compound  symmetry  system  theory  remark  result
CaMn$_{2}$Sb$_{2}$ (11$\bar{2}$0) surface  P$\bar{3}$m1  8.3 Å film  DFT-PBEsol  not the ground state  nearest-neighbor distance averaged over all atoms 2.689 angstrom; height difference between the highest and lowest nuclei in the film 6.782 angstrom; closest atom–atom distance 2.525 angstrom
Ti$_{5}$Ni$_{3}$ (110) surface  P4/mmm  4.2 Å film  DFT-PBEsol  -  γ$_{surf}$ 2.0 J/m²
Ba$_{3}$Si$_{2}$As$_{4}$ (001) surface  C2/c  9.7 Å film  DFT-PBEsol  -  γ$_{surf}$ 0.4 J/m²
La$_{3}$CuSiS$_{7}$  P6$_{3}$  -  DFT-PBEsol  -  enthalpy of formation -1.7 eV per atom
Ca$_{3}$InN$_{3}$ (001) surface  Cmcm  12.5 Å film  hybrid DFT (HSE06)  -  γ$_{surf}$ 0.6 J/m²
Ba$_{6}$ZrS$_{8}$  Fm$\bar{3}$m  neutral S vacancy (5-fold site), 30-atom cell, from the pure elements  DFT-PBEsol  -  defect formation enthalpy ΔH$_{f}$ 4.3 eV
InSnVBr$_{6}$  P312  -  DFT (LDA)  -  largest single-site spin moment (m$_{max}$) 2.415 μ_B
InAl8  I4/mmm  (100) surface, 8.8 Å film  MS1  doubtful: it includes the strain energy of another functional's geometry  γ$_{surf}$ 0.9 J/m²
LiSrP  P$\bar{6}$m2  Bi-on-Sr substitution, 1 in 8  DFT (r2SCAN)  -  unit cell dimension a 4.262 angstrom; cell length c 4.237 angstrom; change in average atomic volume -0.619 %
Ca$_{3}$Ag$_{2}$Zn (110) surface  P4/mmm  10.2 Å film  MACE-MPA-0 (machine-learned potential)  -  γ$_{surf}$ 0.5 J/m²
LaZr$_{2}$NiN$_{4}$  Cmcm  Co-on-Ni substitution, 1 in 4  DFT (r2SCAN)  -  density of states within about 0.4 eV of the Fermi energy 0.286 states/eV per atom; spin polarization P close to the Fermi level -37.26 %; total spin moment m$_{s}$ of the cell 4.574 μ_B; largest single-site spin moment (m$_{max}$) 1.924 μ_B
ordered MgS$_{0.6}$Te$_{0.4}$  Immm  -  PET-OMat-S (machine-learned potential)  -  V/N 21 Å3/atom
ordered InGa$_{0.5}$Al$_{0.5}$S$_{3}$ (110) surface  C2/c  8.3 Å film  HSE03  -  conduction band minimum below the vacuum level 4.1 eV
WReSe$_{4}$  -  2D form  SCAN  -  theoretical E$_{gap}$ 0.0 eV
Ba$_{4}$SnP (101) surface  P4/mmm  13.7 Å film  hybrid DFT (HSE06)  doubtful: it includes the strain energy of another functional's geometry  γ$_{surf}$ 0.3 J/m²
Zr$_{6}$GaSb$_{2}$  P$\bar{6}$2m  -  DFT-PBEsol  -  bulk modulus K 122 GPa
MnBr$_{2}$  P6$_{3}$mc  -  DFT (LDA)  -  magnetic moment 1.7 Bohr magnetons per atom
TiAl$_{3}$  I4/mmm  vanadium-on-Ti substitution (site 1 of 2), 25% V  AM05  -  density of states within about 0.4 eV of the Fermi energy 0.440 states/eV per atom
Zr$_{2}$Si  I4/mcm  Na-on-Si substitution, 12.5% Na  DFT (r2SCAN)  -  density of states within about 0.4 eV of the Fermi energy 0.590 states/eV per atom
Au$_{4}$Ag  C2/m  -  hybrid DFT (HSE06)  -  density of states within about 0.2 eV of the Fermi energy 0.229 states/eV per atom
TaMo  I4/mmm  (110) surface, 14.4 Å film  BEEF-vdW  -  vacuum work function 4.2 eV
Ag$_{2}$In$_{3}$ (100) surface  C2/m  9.0 Å film  HSEsol  -  theoretical E$_{gap}$ 0.0 eV
BaAgZn$_{2}$  R$\bar{3}$m  neutral antisite Zn on the Ag sublattice, 32-atom cell, from the pure elements  r²SCAN+SOC  -  defect formation enthalpy ΔH$_{f}$ -0.1 eV
β-Ga$_{2}$Se$_{3}$  Cc  Co-on-Ga substitution (site 2 of 2), 1 in 12  CAM-B3LYP  -  theoretical energy gap between occupied and unoccupied states 2.810 eV; total spin moment m$_{s}$ of the cell 2 μ_B; largest single-site spin moment (m$_{max}$) 2.456 μ_B
TaRuNi4  F-43m  -  DFT (r2SCAN)  -  density of states within about 0.4 eV of the Fermi energy 1.052 states/eV per atom; spin polarization P close to the Fermi level -21.49 %; largest single-site spin moment (m$_{max}$) 0.595 μ_B
CaAgZn$_{4}$  F$\bar{4}$3m  -  HSE12s+SOC  -  density of states within about 0.4 eV of the Fermi energy 0.347 states/eV per atom
MgZn7O8  R3m  Cu substituting for Zn (site 1 of 7), 1 in 21  DFT (r2SCAN)  -  unit cell dimension a 3.223 angstrom; cell length c 63.01 angstrom; doped-site bond distance d$_{avg}$, averaged over the 4 nearest neighbours 1.974 angstrom; change in average atomic volume -0.202 %
ordered GaP$_{0.2}$As$_{0.4}$Sb$_{0.4}$  I$\bar{4}$m2  -  hybrid DFT (HSE06)  -  theoretical E$_{gap}$ 0.8 eV
B5PAs3Sb  R3m  (11-20) surface, 6.8 Å film  hybrid DFT (HSE06)  -  conduction band minimum below the vacuum level 4.5 eV
ordered Ga$_{0.5}$Al$_{0.5}$P$_{0.75}$As$_{0.25}$  C2  neutral Al vacancy, 32-atom cell  hybrid DFT (HSE06)  -  theoretical widest gap in the density of states around E$_{F}$ 1.540 eV; theoretical energy gap between occupied and unoccupied states 0.000 eV
Nb$_{2}$Mo$_{2}$CN$_{3}$  P3m1  -  LAK  -  density of states within about 0.4 eV of the Fermi energy 0.393 states/eV per atom
La3Cu  P4/mmm  -  r²SCAN+SOC  -  enthalpy of formation 0.0 eV per atom